DFT results

| Compound | Symmetry | Functional | Result |
|---|---|---|---|
| CsSrYCl₆ | P312 | r²SCAN + spin-orbit coupling | valence-band spin-splitting energy 16 meV; magnitude of the conduction-band spin splitting 29 meV |
| Tl₃TeO₃F₃ | R3m | r²SCAN + spin-orbit coupling | valence-band spin-splitting energy 8 meV; magnitude of the conduction-band spin splitting 9 meV; conduction-band spin-splitting constant α 0.18 eV Å |
| Na₃PaSn₂Te₆ | C2/m | r²SCAN + spin-orbit coupling | valence-band spin-splitting energy 0.00 meV; VB spin-splitting coefficient α 0.00 eV Å; magnitude of the conduction-band spin splitting 0.00 meV; conduction-band spin-splitting constant α 0.00 eV Å |
| C₁₀H₈Cl₂Fe | C2/c | r²SCAN + spin-orbit coupling | valence-band spin-splitting energy 0.00 meV; VB spin-splitting coefficient α 0.00 eV Å; magnitude of the conduction-band spin splitting 0.00 meV; conduction-band spin-splitting constant α 0.00 eV Å |
| NaTlSrCl₆ | P-31c | r²SCAN + spin-orbit coupling | valence-band spin-splitting energy 0.00 meV; VB spin-splitting coefficient α 0.00 eV Å; magnitude of the conduction-band spin splitting 0.00 meV; conduction-band spin-splitting constant α 0.00 eV Å |
| CsTa(AsO4)2 | C2/m | r²SCAN + spin-orbit coupling | valence-band spin-splitting energy 0.00 meV; VB spin-splitting coefficient α 0.00 eV Å; magnitude of the conduction-band spin splitting 0.00 meV; conduction-band spin-splitting constant α 0.00 eV Å |
| Cs2B2S3O13 | P21/c | r²SCAN + spin-orbit coupling | valence-band spin-splitting energy 0.00 meV; VB spin-splitting coefficient α 0.00 eV Å; magnitude of the conduction-band spin splitting 0.00 meV; conduction-band spin-splitting constant α 0.00 eV Å |
| C₁₂H₁₇Cl₂NO₄ | P-1 | r²SCAN + spin-orbit coupling | valence-band spin-splitting energy 0.00 meV; VB spin-splitting coefficient α 0.00 eV Å; magnitude of the conduction-band spin splitting 0.00 meV; conduction-band spin-splitting constant α 0.00 eV Å |
| NaAu(CN₃S₂)₂·3H₂O | P-1 | r²SCAN + spin-orbit coupling | valence-band spin-splitting energy 0.00 meV; VB spin-splitting coefficient α 0.00 eV Å; magnitude of the conduction-band spin splitting 0.00 meV; conduction-band spin-splitting constant α 0.00 eV Å |
| CsLiThO₃ | Cmcm | r²SCAN + spin-orbit coupling | valence-band spin-splitting energy 0.00 meV; VB spin-splitting coefficient α 0.00 eV Å; magnitude of the conduction-band spin splitting 0.00 meV; conduction-band spin-splitting constant α 0.00 eV Å |
| C30H8F10N4 | P-1 | r²SCAN + spin-orbit coupling | valence-band spin-splitting energy 0.00 meV; VB spin-splitting coefficient α 0.00 eV Å; magnitude of the conduction-band spin splitting 0.00 meV; conduction-band spin-splitting constant α 0.00 eV Å |
| AgInZrSe₃ | P2₁/m | r²SCAN + spin-orbit coupling | valence-band spin-splitting energy 0.00 meV; VB spin-splitting coefficient α 0.00 eV Å; magnitude of the conduction-band spin splitting 0.00 meV; conduction-band spin-splitting constant α 0.00 eV Å |
| La4O4Te3 | Amm2 | r²SCAN + spin-orbit coupling | valence-band spin-splitting energy 37 meV; VB spin-splitting coefficient α 1.2 eV Å; magnitude of the conduction-band spin splitting 0.00 meV; conduction-band spin-splitting constant α 0.25 eV Å |
| Cs₃KAu₆S₅ | P31m | r²SCAN + spin-orbit coupling | valence-band spin-splitting energy 0.00 meV; VB spin-splitting coefficient α 0.07 eV Å; magnitude of the conduction-band spin splitting 1 meV |
| Bi2CuSbSe5 | Cmc21 | r²SCAN + spin-orbit coupling | valence-band spin-splitting energy 14 meV; VB spin-splitting coefficient α 0.27 eV Å; magnitude of the conduction-band spin splitting 310 meV; conduction-band spin-splitting constant α 1.2 eV Å |
| LiHfSbS₄ | Imma | r²SCAN + spin-orbit coupling | valence-band spin-splitting energy 0.00 meV; VB spin-splitting coefficient α 0.00 eV Å; magnitude of the conduction-band spin splitting 0.00 meV; conduction-band spin-splitting constant α 0.00 eV Å |